Computed values

ε-Al₈Fe₅; DFT-r2SCAN; formation energy -0.21 eV per atom
Pb₆SSe₅ in C2/m; MACE-MPA-0 (machine-learned potential); formation energy -0.57 eV per atom
Ba₂Cs₄Cl₄IBr₃ in Amm2; DFT-PBEsol; formation energy -2.12 eV per atom
Sc₆Te₂Se in C2/m; PET-MAD-S 1.6 (machine-learned potential); formation energy -1.02 eV per atom
Ti8Al2C3N3 in P3m1; DFT-r2SCAN; formation energy -1.30 eV per atom
YSc2In3N6 in Cm; DFT-r2SCAN; formation energy -1.01 eV per atom
CuI₂Cl in P2₁/m; SevenNet-l3i5 (machine-learned potential); formation energy -0.30 eV per atom
CuIrMg₃ in Cmcm; r2SCAN+SOC (remark: doubtful: it includes the strain energy of another functional's geometry); formation energy -0.21 eV per atom